Computed values

Calculations on the aqueous reaction in which H₂O₂ combined with NH₃ oxidizes the silicon–silicon bond of SiH₂F-SiH₃ (a molecular model of silicon) (3 further explicit waters, etchant at 1 mol/L, its parts already together, an alternative to the lowest path found, multistep oxidation) with r2SCAN-D4/SMD//B3LYP-D4 (remark: this method missed its lab check) yield a maximum Gibbs energy rise from the reactants or any minimum to a later transition state at 25 °C of 20.5 kJ mol⁻¹.
Calculations on the reaction O-H* + La(iPrCp)3 → O-La(iPrCp)2* + iPrCpH (first ligand exchange) on α-cristobalite SiO₂(101) surface with 4.9 single silanol groups/nm² (1.63 nm² cell) with transition-state theory on rev-vdW-DF2//r2SCAN+rVV10 (remark: r2SCAN+rVV10 missed its lab check on barriers; crowded by its periodic images; the products lie above the transition state) yield a common logarithm of the rate coefficient in s⁻¹ for reaction from the adsorbed state at T = 100 °C of 6.3, a common logarithm of the rate coefficient in s⁻¹ for reaction from the adsorbed state at T = 200 °C of 7.6, a common logarithm of the rate coefficient in s⁻¹ for reaction from the adsorbed state at T = 300 °C of 8.5 and a common logarithm of the rate coefficient in s⁻¹ for reaction from the adsorbed state at T = 400 °C of 9.1.
With G0W0@r2SCAN + r2SCAN relaxation energies, we obtain for the I_P defect in zinc-blende AlP (remark: a charge may not be stable; not converged with the cell's size; not checked against measurements) a (+/2+) CTL above the VBM of 2.07 eV and a (0/+) CTL above the VBM of 2.30 eV.
With harmonic transition-state theory on RPBE//rev-vdW-DF2, we obtain for MoOCl₄(ads) → MoOCl₃(ads) + Cl(ads) on Mo₃Si(110) (Si termination, O precoverage 14.8 nm⁻²) (1.35 nm² cell) (remark: the surface itself rearranges; an adsorbed state may be short-lived; only a state on top of the layer, and a chemisorbed one may have been missed; it may split as it lands; the layer has a lower arrangement that the search missed; the layer rearranges into a higher form than its reference, and a lower one may exist; may be too fast, as any rise to the separated fragments isn't counted; the reactant is unbound in this method, so this means little) a log10 of the forward rate constant in s⁻¹ at 200 °C of -5.2, a log10 of the forward rate constant in s⁻¹ at 300 °C of -2.2 and a log10 of the forward rate constant in s⁻¹ at 400 °C of -0.1.
With ωB97M-V//r2SCAN+rVV10, we obtain for MeOH adsorbed on β-Si3N4(0001) with 6.0 Si-H and 6.0 NH per nm² (coverage 0.67 per nm², intact) (remark: not checked against measurements) a binding energy to the surface (negative if bound) of -0.49 eV.
Calculations on a Zn atom (bonded to 5 O; 2.93 Å from the defect) at interstitial H (charge +1; as a hydroxyl; nearest metals Zn at 2.4 Å, Ga at 2.7 Å, Zn at 2.8 Å, Ga at 2.8 Å and Zn at 2.9 Å) in a-InGaZnO₄ at a low density of 5.53 g/cm³ with DFT (r2SCAN) (remark: such values missed their lab check; a learned potential made the glass) yield a C_Q(⁶⁷Zn) of -20.2 MHz and an asymmetry ηQ of the quadrupole coupling tensor of 0.65.
Calculations on an orthorhombic (Pca2_1) ZrO₂(111) ferroelectric capacitor with Ru(0001) electrodes at zero bias (6 cation planes thick, hcp Ru strained to fit the film, abrupt single-domain model, polarization counted from cubic fluorite, with 1/2 F added for each outermost cation at its top interface, at the top electrode) with PBEsol with a finer k-mesh on r2SCAN+rVV10 geometries (remark: the same calculation in r2SCAN+rVV10 missed its lab check; rough, as the potential in the film isn't linear; includes any change in the interface's bonding) yield a change in electron Schottky barrier height on polarization reversal (P away from minus toward the electrode) of -0.22 eV.
Calculations on Sb at the Σ13 (431)[-111] symmetric tilt grain boundary in bcc Mo (one solute atom per 1.01 nm²) with DFT (r2SCAN) (remark: not checked against measurements) yield a surface binding energy of the solute relative to a substitutional site in bulk Mo, negative for binding, at the most stable site on either fracture surface of -3.33 eV.
Calculations on an ordered alloy with Si on 1 of 16 Ru sites in Ru in P63/mmc (neutral Ru15Si cell of symmetry P-6m2, in tension along [0001], other stresses relaxed) with DFT (r2SCAN) (remark: run without spin, though a magnetic state lies lower at the highest stress) yield an ε_trans (⊥ load, ⊥ [2-1-10]) at ε_axial = +11.2% of -2.2 %, an ε_trans (⊥ load, ⊥ [2-1-10]) at ε_axial = +12.5% of -2.4 % and an ε_trans (⊥ load, ⊥ [2-1-10]) at ε_axial = +15% of -2.9 %.
Calculations on a free-standing 1.13 nm thick (112) film of NbAs in I4₁md (10 atomic layers, unlike faces with the top one Nb-terminated, with 3.2 H atoms/nm² adsorbed in an ordered layer on the top face) with DFT (r2SCAN) (remark: not checked against measurements; magnetic here, unlike the bulk, perhaps spuriously) yield an E_ads per H atom (vs. ½ H₂, negative = exothermic, ZPE excluded) of -0.87 eV.
With HSE06 ΔSCF on r2SCAN+rVV10 geometries, we obtain for a Hf atom (bonded to 4 Cl, and to 2 O of the surface) of intact adsorbed HfCl4 on hydroxylated (-111) surface of monoclinic HfO₂ (2.3 terminal OH/nm², 2.3 bridging OH/nm², 2.3 H₂O/nm²) (coverage 0.76 per nm²) (remark: its lab check passed, but had no case like this; a bond of the surface opens; less sure for a transition metal in a compound) a Hf 4f7/2 CLS relative to the substrate component of 1.15 eV.
With DFT (PBEsol), we obtain for amorphous-phase Ta₆₀Al₁₅C₂₅ (melt-quenched) (remark: a learned potential made the glass) a density of states at the Fermi level of 0.50 states/(eV atom).
Calculations on a single adatom of Co on Al(111) with one quarter of its top-layer sites taken by Mn with RPBE (remark: not checked against measurements; a lower route may have been missed; a lower site may have been missed; the adatom is metastable, as it's lower once it enters or rearranges the surface; the adatom is partly embedded, or the surface buckles under it; functionals disagree on its spin; the added element's arrangement is assumed) yield a lowest hopping diffusion barrier of 1.113 eV and an activation barrier for atomic exchange between the adatom and the surface layer of 0.164 eV.
With DFT (r2SCAN), we obtain for an O atom (bonded to 3 Ga; 3.75 Å from the defect) at an O vacancy with one H 3.0 Å away (charge -1; as H on metal; the missing O was bonded to 3 Ga; the metals nearest to the vacant site are Ga at 1.5 Å, Ga at 1.8 Å, Ga at 2.3 Å, Ga at 3.2 Å and Ga at 3.5 Å) in Ga₂O₃ in the amorphous state (remark: not checked against measurements; a learned potential made the glass; metals trap two of the electrons; without the cell's charged background, about 0.2 eV higher per unit of positive charge; with the core hole its sign may differ) an initial-state oxygen 1s core-electron binding energy minus its mean value in the film without defects of -0.19 eV and a change in the atom's initial-state O 1s binding energy on introducing the defect of 0.11 eV.
Calculations on an In atom (bonded to 5 O; 3.74 Å from the defect) at interstitial H (charge -1; as a hydroxyl; nearest metals Zn at 2.6 Å, In at 2.9 Å, In at 2.9 Å, Ga at 3.0 Å and In at 3.1 Å) in amorphous In-Ga-Zn-O (In:Ga:Zn = 3:1:1) with LAK on r2SCAN geometries (remark: such values missed their lab check, which had only other elements; a learned potential made the glass; it may ionize in a larger cell; metals trap two of the electrons, and in HSE06 such forms are almost never as stable as charge +1; the sign means little, as η is near 1) yield a ¹¹⁵In NMR quadrupolar coupling parameter C_Q of -215 MHz.
Calculations on the reaction Cu(hfac)(cod)(g) + 2 Al(CH3CH(CH2)CH3)3(g) → CuAl2(s) + cod(g) + 3/5 CF2CCHCCF(g) + 11/10 CH3CH(CH3)CH3(g) + 49/10 CH3C(CH2)CH3(g) + 2 CO(g) + 21/5 HF(g) (cod: 1,5-cyclooctadiene, hfac: hexafluoroacetylacetonate) with ωB97M(2) with measured sublimation enthalpies and rev-vdW-DF2's formation energy of the solid (remark: the same calculation in ωB97M-V missed its lab check) yield a ΔHr at 298 K of 4.99 eV.
Calculations on the oxidation of Si(OH)₃-H at the Si-H bond by aqueous H₂O₂ in the presence of NH₃ (3 further explicit waters, etchant at 1 mol/L, its parts already together, multistep oxidation) with B3LYP-D4/C-PCM (remark: this method missed its lab check) yield a Gibbs energy change at 25 °C on going from the structure at the foot of the ωB97M-V barrier to the one at its top of 66.5 kJ mol⁻¹.
With r2SCAN ΔSCF, we obtain for a Zn atom (neighbours O at 1.98, 1.99, 2.17 and 2.20 Å; H at 1.67 Å; nearest metal Zn at 2.92 Å; 1.67 Å from the defect) at interstitial H (charge -1; as H on metal; nearest metals Zn at 1.7 Å, Zn at 2.0 Å, In at 2.0 Å, In at 2.8 Å and Zn at 3.3 Å) in amorphous oxide of In and Zn in the atomic ratio 1:2 (remark: not checked against measurements; a learned potential made the glass; it may ionize in a larger cell; usually not the lowest form at this charge; without the cell's charged background, about 0.2 eV higher per unit of positive charge) a ΔEB(Zn 2p) with respect to the pristine-film Zn average of -0.24 eV.
With HSE06+D3(BJ), we obtain for near-interface V_O, amorphous Al₂O₃ on 1L WSe₂ (3.8 Å into the amorphous Al2O3 from interface 2, at a site bonded to 3 Al) (remark: one site in one model; a nearby site is lower; a lower state of another sort isn't counted; not converged with the cell's size; a lower structure may be missing; this method missed its lab check) an E(+2/0) − Ev, 1L-WSe₂ of 1.73 eV, an ε(+2/0) below the CBM of monolayer WSe₂ of 0.02 eV, a thermodynamic transition level ε(+2/0) relative to the valence band maximum of amorphous Al₂O₃ of 4.01 eV and an Ec − E(+2/0), amorphous Al₂O₃ of 1.43 eV.
With r2SCAN with semicore states, we obtain for an O atom (bonded to 3 Ga at 1.83 to 1.91 Å) in amorphous oxide of In and Ga in the atomic ratio 1:2 (defect-free, quenched sample 5) (remark: such values missed their lab check; a learned potential made the glass) a ¹⁷O NMR quadrupolar coupling parameter C_Q of 4.82 MHz.
With RPBE//rev-vdW-DF2, we obtain for the reaction Zr(N(CH3)2)4* → Zr(CH3NCH2)(N(CH3)2)3* + H* on Al-terminated D023-ZrAl3(110) (remark: this method puts whole depositions too far uphill) a reaction energy E_rxn, non-interacting separate adsorbates of -0.15 eV.
Calculations on randomly placed Pd atoms on Al sites in Al₃Sc in Pm-3m (12.0 per 100 lattice sites, or 16% of the Al sites) with DFT (PBEsol) yield a shortest Pd–Pd distance of 2.85 angstrom, a shortest Pd–Sc distance of 2.74 angstrom, a shortest Pd–Al distance of 2.65 angstrom, a shortest Sc–Sc distance of 3.85 angstrom, a shortest Sc–Al distance of 2.78 angstrom and a shortest Al–Al distance of 2.72 angstrom.
With hybrid DFT (HSE06), we obtain for a Ga vacancy near the interface of SiO2 on the polar faces of Al0.25Ga0.75N (3.9 Å into the Al0.25Ga0.75N from interface 2, the N face, (000-1), of Al0.25Ga0.75N against SiO2, at a site bonded to 4 N) (remark: one site in one model; a metastable level; the defect moves or rebonds away from this site; a broken-symmetry spin state; this method missed its lab check; includes rebonding) a vertical charge transition level above the Al₀.₂₅Ga₀.₇₅N VBM (charge +2 → +1) of 2.91 eV, an energy gained by relaxing the defect in charge state +1 from the geometry of charge state +2 of 0.92 eV and a ΔQ (+2/+1) of 11.6 amu^½ Å.
Calculations on a V_O-W_Hf pair in ordered Hf₀.₅Zr₀.₅O₂ in Pc (polar orthorhombic phase, Hf and Zr in alternate (001) planes, charge +3, spin 1/2, on the O site with 2 Hf and 2 Zr at a mean 2.19 Å, about C1 symmetry, nucleus: O with 1 W at 1.81 Å, 1 Hf at 2.38 Å and 1 Zr at 2.40 Å, 1.81 Å from the atom with the most spin) with hybrid DFT (HSE06) yield a principal component of A(¹⁷O) with the smallest absolute value of -0.39 MHz, an intermediate-magnitude principal value of the ¹⁷O hyperfine tensor of 4.21 MHz, a ¹⁷O principal hyperfine coupling constant (largest in magnitude) of 8.54 MHz and a core-polarization contribution to the ¹⁷O isotropic hyperfine coupling constant of -4.45 MHz.